Calculated properties

1. silicon-doped AlP (F-43m) with a dopant concentration of 7.6×10²⁰ atoms/cm³ (3.12% of the aluminum replaced), ordered neutral dopants, r2SCAN lattice parameters of the pristine host, site symmetry -43m: DFT-r2SCAN (remark: not checked against measurements) mean radius R1 of the first coordination shell of Si 2.295 Å, magnitude of the Si off-centring from the lattice site 0.00 Å, mean bond distance between the atom to be replaced and its first neighbours in the perfect host crystal 2.372 Å
2. Zn2SnO4 (P4122) with Si on 12.5% of the Zn sites (3.1×10²¹ cm⁻³), periodic array of neutral dopants, site beside 4 O, at the undoped r2SCAN lattice, site symmetry 1: DFT-r2SCAN (remark: not checked against measurements; the host is distorted throughout the cell) mean radius R1 of the first coordination shell of Si 1.651 Å, shortest bond length around Si 1.599 Å, largest distance from Si to a nearest neighbor 1.698 Å, magnitude of the Si off-centring from the lattice site 0.24 Å, mean bond distance between the atom to be replaced and its first neighbours in the perfect host crystal 1.994 Å, average linear lattice strain if the cell were allowed to relax 0.293 %